Simulation summary

## C14H14ClNO4 [P-1]
HSE06 results
calculated E_g^dir: 2.73 eV
calculated E_gap with SO coupling: 2.69 eV

## K3N3Os [Cmcm]
HSE06 results
calculated E_g^dir: 3.61 eV
calculated E_gap with SO coupling: 3.49 eV
calculated lowest direct bandgap including spin-orbit interaction: 3.60 eV

## Cr2Ge2O7 [C2/m]
HSE06 results
calculated E_g^dir: 4.36 eV

## Ca4MgTe5 [R-3m]
r2SCAN+rVV10 results
calculated E_g^dir: 2.76 eV
calculated E_gap with SO coupling: 1.65 eV

## As3Cs4 [Cmcm]
HSE06 results
calculated E_g^dir: 0.79 eV

## I3NRh2Sr6 [C2/m]
r2SCAN+rVV10 results
calculated E_g^dir: 0.81 eV
calculated E_gap with SO coupling: 0.73 eV

## BiRhBr6 [C2]
HSE06 results
calculated E_g^dir: 2.50 eV
calculated E_gap with SO coupling: 2.16 eV
calculated lowest direct bandgap including spin-orbit interaction: 2.34 eV

## Cl3CsLiTl [P21/m]
HSE06 results
calculated E_g^dir: 4.72 eV
calculated E_gap with SO coupling: 4.54 eV
calculated lowest direct bandgap including spin-orbit interaction: 4.55 eV

## GdY(PO4)2 [I-4m2]
HSE06 results
calculated E_g^dir: 7.84 eV

## La2AgInSe5 [Pnma]
HSE06 results
calculated E_g^dir: 1.63 eV
calculated E_gap with SO coupling: 1.47 eV

## Br6CaInY [P-31c]
HSE06 results
calculated E_g^dir: 3.95 eV
calculated E_gap with SO coupling: 3.72 eV

## Cu3O4Sr [Cmmm]
HSE06 results
calculated E_g^dir: 3.36 eV